Computed values

When an O atom (bonded to N and Si of the surface) of adsorbed atomic O on β-Si3N4(10-10) with 4.5 NH2 and 4.5 NH per nm² (coverage 0.76 per nm²) is calculated with PBEsol ΔSCF on r2SCAN+rVV10 geometries (remark: its lab check passed, but had no case like this; at best metastable, as a reacted form is lower; a bond of the surface opens; less sure, as electrons probably drifted into a level that the hole pulls down), the O 1s binding energy (referenced to the vacuum level of the adsorbate-free surface, calibrated to one measured line) is 536.48 eV.
We ran DFT (PBEsol) on the band of the antisymmetric C-H stretch of CH3 bonded to N (the higher in wavenumber of 2 such; 9 modes per cell) at the reacting site after the step Zn-O-H* + Hf(NMe2)4 → Zn-O-Hf(NMe2)3* + HNMe2 (earlier: ZnMe2 binds at O-H and loses Me as CH4, then H2O replaces the grafted group's Me with OH, releasing CH4) on alpha-cristobalite SiO2 (101) surface carrying 4.9 × 10¹⁴ single silanols/cm² (1.6 nm² supercell) (remark: not checked against measurements; the product may have lower forms; rough, from few k-points) and found that its in-plane infrared intensity I_x + I_y per cell is 150 km/mol.